DFT results

At the PBE0-D3(BJ)//ωB97X-D3(BJ) level, the gas-phase dissociative electron attachment e⁻ + GeCl2(NHMe2) → GeCl(NHMe2)⁻ (as loosely held pieces) + Cl (remark: not checked against measurements) shows a 0 K thermochemical limit for the reaction of 3.58 eV.
According to ωB97M-V//ωB97X-D3(BJ), the gas-phase dissociative electron attachment e⁻ + AlMe(OMe)2 → AlMe(OMe)⁻ + OCH3 (remark: not checked against measurements) has a 0 K thermochemical limit for the reaction of 3.80 eV.
According to CCSD(T)//ωB97X-D3(BJ), the gas-phase dissociative electron attachment e⁻ + GeH2MeCl → GeHMeCl⁻ + H (remark: not checked against measurements) has a 0 K thermochemical limit for the reaction of 1.43 eV.
According to ωB97M-V//ωB97X-D3(BJ), electron-impact cracking of Ge(SiH3)3 gas to Ge(SiH3)2⁺ + SiH3 + 2e⁻ (remark: not checked against measurements) has a 0 K thermochemical limit for the reaction of 10.07 eV.
According to ωB97M-V//ωB97X-D3(BJ), the gas-phase dissociative ionization e⁻ + SnH(CF3) → Sn(CF3)⁺ + H + 2 e⁻ (remark: not checked against measurements) has a 0 K thermochemical limit for the reaction of 10.28 eV.
At the PBE0-D3(BJ)//ωB97X-D3(BJ) level, the gas-phase electron–TeI3 collision process yielding the TeI2⁺ fragment ion, a neutral I atom and 2 free electrons (remark: not checked against measurements) shows a 0 K thermochemical limit for the reaction of 8.90 eV.
According to B2GP-PLYP-D3(BJ)//ωB97X-D3(BJ), the gas-phase dissociative ionization e⁻ + Ge(OH)(OtBu) → Ge(OH) + OtBu⁺ (rearranged) + 2 e⁻ (remark: not checked against measurements) has a 0 K thermochemical limit for the reaction of 9.95 eV.
According to ωB97M-V//ωB97X-D3(BJ), the gas-phase dissociative ionization e⁻ + GaMe(PH3) → Ga(PH3)⁺ + CH3 + 2 e⁻ (remark: not checked against measurements) has a 0 K thermochemical limit for the reaction of 7.92 eV.